Simulation summary

PBEsol gives orthorhombic Mo<sub>2</sub>AlNi (space group Pmm2) (pressure: 8 GPa) a total DOS at the Fermi energy of 1.084 states/eV per atom and an average Fermi velocity of 2.376 10⁵ m/s.
PBEsol gives tetragonal Fe<sub>2</sub>CoNi (space group P4/mmm) (-1.5% uniaxial deformation along [100]) a total DOS at the Fermi energy of 1.162 states/eV per atom, an average Fermi velocity of 2.958 10⁵ m/s, an electron spin polarization in an energy window around E<sub>F</sub> of -31.36 %, a maximum site-projected spin moment of 2.486 μ_B, an E<sub>strain</sub> of 1.016 meV atom⁻¹ and a stress along the uniaxial loading direction (positive for tension) of -0.902 GPa.
LAK gives tetragonal HfTa<sub>3</sub>N<sub>4</sub> (space group P4/mmm) a total DOS at the Fermi energy of 0.386 states/eV per atom.
PBE gives trigonal Re<sub>2</sub>Se<sub>3</sub>Te (space group P3m1) a total DOS at the Fermi energy of 0.816 states/eV per atom, an electron spin polarization in an energy window around E<sub>F</sub> of 23.71 % and a maximum site-projected spin moment of 0.245 μ_B.
PBE predicts that rhombohedral NaVSe<sub>2</sub> (space group R-3m) has a total DOS at the Fermi energy of 1.559 states/eV per atom, an average Fermi velocity of 0.994 10⁵ m/s, an electron spin polarization in an energy window around E<sub>F</sub> of 100 % and a maximum site-projected spin moment of 1.853 μ_B.
PBE predicts that Pt (space group Fm-3m) has a total DOS at the Fermi energy of 2.096 states/eV per atom, an average Fermi velocity of 3.826 10⁵ m/s, a VRH shear modulus G of 54.60 GPa, a Young's modulus (Voigt–Reuss–Hill average) of 152.5 GPa, an elastic modulus C<sub>11</sub> of 302.4 GPa and an elastic modulus C<sub>12</sub> of 217.9 GPa. Experiment gives it a shear modulus of 64.2 GPa, a Young's modulus of 168 GPa (isotropic), a C11 of 347 GPa (cubic, single crystal, 298 K) and a C12 of 251 GPa (cubic, single crystal, 298 K).
optB88-vdW gives hexagonal Mn<sub>3</sub>Ni<sub>3</sub>AsP<sub>2</sub> (space group P-62m) (remark: not the ground state) a total DOS at the Fermi energy of 0.766 states/eV per atom, an electron spin polarization in an energy window around E<sub>F</sub> of -44.98 % and a maximum site-projected spin moment of 2.542 μ_B.
PBE gives TaNbC (space group P3m1) (-3% biaxial strain in the (11-20) plane) a total DOS at the Fermi energy of 0.284 states/eV per atom, an E<sub>strain</sub> of 41.82 meV atom⁻¹ and a direction-averaged in-plane stress σ<sub>ip</sub> (positive for tension) of -16.48 GPa.